compound, symmetry, functional, result
As2Te2O9, "Cc, monoclinic", r2SCAN meta-GGA, As–O nearest-neighbor distance 1.68 angstrom; Te–O nearest-neighbor distance 1.91 angstrom
PbO, "Pmn2_1, orthorhombic", r2SCAN+rVV10, Pb–O nearest-neighbor distance 2.22 angstrom
LaIn2, "Imma, orthorhombic", r2SCAN meta-GGA, shortest In–In distance 2.91 angstrom; La–In nearest-neighbor distance 3.48 angstrom
Rb2ZnBr4, "P2_1/c, monoclinic", r2SCAN+rVV10, Zn–Br nearest-neighbor distance 2.38 angstrom; Rb–Br nearest-neighbor distance 3.40 angstrom
Pb2ZnF6, "P4_2/ncm, tetragonal", r2SCAN meta-GGA, Zn–F nearest-neighbor distance 1.99 angstrom; Pb–F nearest-neighbor distance 2.49 angstrom
Ca3CuNi2(PO4)4, C2/c, r2SCAN+U, P–O nearest-neighbor distance 1.51 angstrom; Cu–O nearest-neighbor distance 1.93 angstrom; Ni–O nearest-neighbor distance 1.98 angstrom; Ca–O nearest-neighbor distance 2.28 angstrom
AgBi2InSe5, "Cmc2_1, orthorhombic", r2SCAN+rVV10, Ag–Se nearest-neighbor distance 2.60 angstrom; In–Se nearest-neighbor distance 2.68 angstrom; Bi–Se nearest-neighbor distance 2.71 angstrom
C9H3Co2FO6, C2/c, r2SCAN+rVV10, H–C nearest-neighbor distance 1.08 angstrom; C–O nearest-neighbor distance 1.24 angstrom; shortest C–C distance 1.39 angstrom; Co–O nearest-neighbor distance 1.95 angstrom; Co–F nearest-neighbor distance 2.09 angstrom
Ti6FeIn2, "Amm2, orthorhombic", r2SCAN meta-GGA, Ti–Fe nearest-neighbor distance 2.42 angstrom; shortest Ti–Ti distance 2.84 angstrom; Ti–In nearest-neighbor distance 2.89 angstrom
Mg9In2Sn, "P4/mmm, tetragonal", r2SCAN meta-GGA, Mg–In nearest-neighbor distance 3.14 angstrom; shortest Mg–Mg distance 3.14 angstrom; Mg–Sn nearest-neighbor distance 3.16 angstrom
Sc3AlB4, "Pmmm, orthorhombic", r2SCAN meta-GGA, shortest B–B distance 1.80 angstrom; Sc–B nearest-neighbor distance 2.50 angstrom; Al–B nearest-neighbor distance 2.54 angstrom
BaSrSn, "Pnma, orthorhombic", r2SCAN meta-GGA, Sr–Sn nearest-neighbor distance 3.39 angstrom; Ba–Sn nearest-neighbor distance 3.62 angstrom